Calculated properties

Formula, Case, Method, Remark, log₁₀[k∞(100 °C)/(cm³ molec⁻¹ s⁻¹)], log₁₀[k∞(200 °C)/(cm³ molec⁻¹ s⁻¹)], log₁₀[k∞(300 °C)/(cm³ molec⁻¹ s⁻¹)], log₁₀[k∞(400 °C)/(cm³ molec⁻¹ s⁻¹)]
gas-phase ligand-exchange reaction Si(CH3)4 + SiH2Cl2 → SiCl(CH3)3 + SiH2ClCH3, -, transition-state theory with Eckart tunneling on CCSD(T)//ωB97X-D3(BJ), not checked against measurements, -48.6, -41.5, -36.8, -33.5
gas-phase insertion reaction of SiH2 with SiHCl3 giving SiH3SiCl3, -, transition-state theory with Eckart tunneling on r2SCAN-D4//ωB97X-D3(BJ), "the same calculation in ωB97M-V missed its lab check on rates; part of the path wasn't followed, so the barrier may be higher; overstated, as the saddle lies below the reactants; may be far slower at low pressure", -9.5, -10.0, -10.5, -10.8
the gas-phase ligand exchange WBr5 + Si2H6 → WHBr4 + SiH3SiH2Br, -, transition-state theory with Eckart tunneling on PW6B95-D3(BJ)//ωB97X-D3(BJ), not checked against measurements; strong spin-orbit coupling is left out, -20.7, -19.5, -18.7, -18.2
the gas-phase reaction Hf(CH3O)3Cp + Si(NH2)4 → Hf(CH3O)3(NH2) + Si(NH2)3(cyclo[CHCHCHCHCH]), second reactant: a molecular model of an amino group; surface modeled: silicon nitride, transition-state theory with Eckart tunneling on PBE0-D3(BJ)//ωB97X-D3(BJ), "not checked against measurements; another of the model's groups binds in the highest saddle, which may lie too low", -28.9, -26.4, -24.7, -23.5
gas-phase reaction HF + Si(OSiH3)3 → H + SiF(OSiH3)3, "second reactant: a molecular model of an E′ centre, which is a threefold Si with an unpaired electron; surface modeled: silica", transition-state theory with Eckart tunneling on PW6B95-D3(BJ)//ωB97X-D3(BJ), not checked against measurements, -21.2, -19.5, -18.4, -17.6
the gas-phase ligand exchange MoO2Cl2 + AlH(CH3)2 → MoH(O)2Cl + Al(CH3)2Cl, -, transition-state theory with Eckart tunneling on PW6B95-D3(BJ)//ωB97X-D3(BJ), "not checked against measurements; in ωB97M-V at 300 °C it's limited by collisions, so only an upper bound; overstated, as the saddle lies below the reactants", -9.5, -9.4, -9.4, -9.4
formation of Rh(CO)2 and CH3Cl from RhCl(CO)2 and CH3 via gas-phase abstraction, -, transition-state theory with Eckart tunneling on PBE0-D3(BJ)//ωB97X-D3(BJ), not checked against measurements; the pair may be trapped as a complex, -16.9, -16.2, -15.7, -15.3
gas-phase insertion reaction of SiCl2 with BBr3 giving BBr2SiBrCl2, -, transition-state theory with Eckart tunneling on PW6B95-D3(BJ)//ωB97X-D3(BJ), "the same calculation in ωB97M-V missed its lab check on rates; overstated, as the saddle lies below the reactants; may be far slower at low pressure", -13.5, -13.7, -13.8, -13.9
reaction ScCl3(g) + SiH4(g) → Sc(SiH3)Cl2(g) + HCl(g), -, transition-state theory with Eckart tunneling on PBE0-D3(BJ)//ωB97X-D3(BJ), "not checked against measurements; in ωB97M-V at 300 °C it's limited by the products' separation, so only an upper bound", -37.7, -31.4, -27.3, -24.4
the gas-phase reaction MoO2Br2 + SiH(NH2)3 → MoH(O)(OSi(NH2)3)Br2, second reactant: a molecular model of a hydride on nitride; surface modeled: silicon nitride, transition-state theory with Eckart tunneling on PBE0-D3(BJ)//ωB97X-D3(BJ) (ωB97X-V for some structures), "not checked against measurements; another of the model's groups binds in the highest saddle, which may lie too low", -18.2, -17.8, -17.6, -17.4
the gas-phase insertion GeH4 + SiCl2 → GeH3SiHCl2, -, transition-state theory with Eckart tunneling on r2SCAN-D4//ωB97X-D3(BJ), the same calculation in ωB97M-V missed its lab check on rates; may be far slower at low pressure, -22.1, -20.1, -18.8, -17.9
formation of WF4 and HF from WF5 and a free H atom via gas-phase abstraction, -, transition-state theory with Eckart tunneling on PBE0-D3(BJ)//ωB97X-D3(BJ), not checked against measurements; spin-contaminated; strong spin-orbit coupling is left out, -18.4, -17.2, -16.3, -15.7